Simulation summary

RuAl(110) with 1.0 Cl per nm² on its terrace, etch step *RuCl + *Cl → RuCl2(g) (the Ru is an adatom, and takes Cl from the terrace), 1.00 nm² cell | transition-state theory on r2SCAN+rVV10 (remark: not checked against measurements; a higher saddle may lie on the way; a lower path may exist; r2SCAN+rVV10's magnetism here may be an artefact; the products lie above the transition state) | log10 of the barrier-crossing rate constant in s⁻¹ at 25 °C -0.8 | log10 of the barrier-crossing rate constant in s⁻¹ at 250 °C 4.8 | log10 of the barrier-crossing rate constant in s⁻¹ at 600 °C 7.8
clean GaN(10-10) with adsorbed Si2Cl6, 1.01 intact molecules per nm² | ωB97M-V//r2SCAN+rVV10 (remark: not checked against measurements; partly dissociated, with a bond stretched by over 18%; at best metastable, as a reacted form is lower in r2SCAN+rVV10) | ΔE_ads (negative means binding) -2.71 eV
the Σ13 (320)[001] symmetric tilt grain boundary in fcc Cu, pulled along its normal at 0 K with the lateral lattice held, 50-site bicrystal 3.6 Å across at its narrowest with boundaries 13 Å apart, 450 eV cutoff, strain counted from the clean bicrystal's length | DFT-r2SCAN | Cu–Cu distance across the most strained bond at the point of maximum stress 3.29 angstrom | largest free-volume sphere radius at peak stress, measured to the nearest nucleus 2.2 angstrom | maximum interatomic lateral slip at the point of maximum stress 0.1 angstrom
rutile GeO2 in P42/mnm, vacancy of Ge, net spin 2 μB at charge -2 and 1 μB at charge -3 | HISS (remark: from an extrapolated curve; such barriers missed their lab check, and real ones can be far lower) | classical hole trapping barrier from configuration-coordinate potential energy curves, defect charge -3 before capture 0.18 eV